DFT results

We ran HSE on La3Ni2O6 (space group I4/mmm, tetragonal) and found that its N(E) within ~0.4 eV of E_F is 0.161 states/eV per atom.
When Cu2SnTe3 (space group Cc, monoclinic) (Cc-ordered) is calculated with WC, the N(E) within ~0.4 eV of E_F is 0.281 states/eV per atom.
When Au3AgIn3Sb2 (space group C2221, orthorhombic) is calculated with r²SCAN, the N(E) within ~0.4 eV of E_F is 0.332 states/eV per atom and the relative energy vs. I-4m2 ordering is -4.188 meV atom⁻¹.
We ran GGA-PBEsol on Mn3Au11 (space group C2/m, monoclinic) and found that its N(E) within ~0.4 eV of E_F is 0.321 states/eV per atom, its spin polarisation near the Fermi level is -11.30 % and its largest atomic spin magnetic moment is 3.917 Bohr magnetons.
When Sn4S6TeSe (space group Pm, monoclinic) is calculated with vdW-DF2, the N(E) within ~0.4 eV of E_F is 0.295 states/eV per atom.
We ran r²SCAN on MgMnRu2 (space group R-3m, rhombohedral) ((0001) plane strained biaxially by -1.5%) and found that its N(E) within ~0.4 eV of E_F is 0.957 states/eV per atom, its largest atomic spin magnetic moment is 3.082 Bohr magnetons, its energy difference ΔE with respect to the unstrained lattice is 7.140 meV atom⁻¹ and its mean in-plane stress σ_∥ (positive = tensile) is -5.693 GPa.
We ran r²SCAN on Sc4CuO7 (space group C2/m, monoclinic) and found that its N(E) within ~0.4 eV of E_F is 0.067 states/eV per atom.
When AgFe2GaTe4 (space group C2, monoclinic) is calculated with GGA-PBEsol, the N(E) within ~0.4 eV of E_F is 0.958 states/eV per atom, the spin polarisation near the Fermi level is -51.42 %, the largest atomic spin magnetic moment is 2.882 Bohr magnetons and the relative energy vs. I-42m ordering is -2.587 meV atom⁻¹.
We ran r²SCAN on triclinic CuWO4 (space group P-1, triclinic) (uniaxial strain ε = +1% along [001]) and found that its N(E) within ~0.4 eV of E_F is 0.346 states/eV per atom, its energy difference ΔE with respect to the unstrained lattice is 0.199 meV atom⁻¹ and its uniaxial tensile stress (negative in compression) is 0.892 GPa.
When Pb2CdSnTe4 (space group Cccm, orthorhombic) (uniaxial strain ε = -0.8% along [100]) is calculated with HSE, the N(E) within ~0.4 eV of E_F is 0.039 states/eV per atom.
We ran r²SCAN on Mg4GaPb (space group R-3m, rhombohedral) and found that its N(E) within ~0.4 eV of E_F is 0.344 states/eV per atom and its relative energy vs. P4/mmm ordering is -1.664 meV atom⁻¹.
When Y4SiPTeSe (space group Imma, orthorhombic) (C2/m ordered phase, 100% dissimilar pairs) is calculated with GGA-PBEsol, the N(E) within ~0.4 eV of E_F is 0.256 states/eV per atom, the G_VRH is 48.20 GPa, the VRH-averaged elastic modulus E is 119.6 GPa, the largest normal-mode wavenumber at the simulation cell's Brillouin-zone center is 300.9 cm^-1, the relative energy vs. P2/m ordering is 71.81 meV atom⁻¹ and the VRH Poisson's ratio is 0.240.
We ran SCAN+rVV10 on Fe6Cu3PdNi2 (space group P4/mmm, tetragonal) and found that its N(E) within ~0.4 eV of E_F is 0.606 states/eV per atom, its spin polarisation near the Fermi level is -55.22 % and its largest atomic spin magnetic moment is 2.944 Bohr magnetons.
When Se (space group Cmme) (at 6 GPa) is calculated with LDA, the N(E) within ~0.4 eV of E_F is 0.483 states/eV per atom.
We ran HSE on GaBiTe2 (space group P-1, triclinic) and found that its N(E) within ~0.4 eV of E_F is 0.276 states/eV per atom.
We ran GGA-PBEsol on Ti6AlGa2N3 (space group C2/m, monoclinic) (C2/m ordered phase, 33% dissimilar pairs) and found that its N(E) within ~0.4 eV of E_F is 0.461 states/eV per atom and its relative energy vs. the C2/m ordering with 67% heteroatomic pairs is -1.056 meV atom⁻¹.
We ran r²SCAN on Cu2HgPbS3Se (space group Cc, monoclinic) and found that its N(E) within ~0.4 eV of E_F is 0.381 states/eV per atom and its relative energy vs. Cm ordering is 2.310 meV atom⁻¹.
When VTi2Si3C6 (space group P3m1, trigonal) (under 4 GPa pressure) is calculated with TASK, the N(E) within ~0.4 eV of E_F is 0.259 states/eV per atom.
We ran r2SCAN+SOC on Ta3O8 (space group Pmma, orthorhombic) and found that its N(E) within ~0.4 eV of E_F is 0.411 states/eV per atom.
When Au4In3Sb (space group P2/c, monoclinic) is calculated with GGA-PBEsol (remark: doubtful: it relaxed to a cell whose proportions differ from the given one's by over 8%), the N(E) within ~0.4 eV of E_F is 0.355 states/eV per atom and the relative energy vs. I4/mmm ordering is -43.19 meV atom⁻¹.
When Mn3PtN (space group P-4m2, tetragonal) is calculated with GGA-PBEsol, the N(E) within ~0.4 eV of E_F is 0.822 states/eV per atom, the largest atomic spin magnetic moment is 2.817 Bohr magnetons, the M_orb for the most magnetic atomic species is 0.025 Bohr magnetons, the G_VRH is 104.4 GPa, the VRH-averaged elastic modulus E is 262.4 GPa and the elastic constant C11 is 348.2 GPa.
We ran LDA on In5MnPt6 (space group Immm, orthorhombic) and found that its N(E) within ~0.4 eV of E_F is 0.442 states/eV per atom, its spin polarisation near the Fermi level is -7.57 % and its largest atomic spin magnetic moment is 3.739 Bohr magnetons.
When MnFeIr2Co2In2 (space group I222, orthorhombic) is calculated with vdW-DF2, the N(E) within ~0.4 eV of E_F is 0.607 states/eV per atom, the spin polarisation near the Fermi level is 6.12 % and the largest atomic spin magnetic moment is 3.213 Bohr magnetons.
We ran GGA-PBEsol on Ba2SrCu3As3 (space group R32, rhombohedral) (R32 ordered phase, 42% dissimilar pairs) and found that its N(E) within ~0.4 eV of E_F is 0.298 states/eV per atom and its relative energy vs. the R32 ordering with 67% heteroatomic pairs is -4.099 meV atom⁻¹.